formula & symmetry & functional & avg. 1NN shell distance (Pb site) [angstrom] \\
\hline
PbSi4CGe4 & Cm & DFT (PBEsol) & 2.353 \\
Pb6SiC5 & Cm & r2SCAN meta-GGA & 2.618 \\
CoNi3SiPb3 & Pm & DFT (PBEsol) & 2.823 \\
Pb3Si5C4Ge4 & Pm & DFT (PBEsol) & 2.371 \\